WTe2, Se substituting for Te in a sheet, 1 in 24 by DFT (PBEsol) → ionization potential 4.79 eV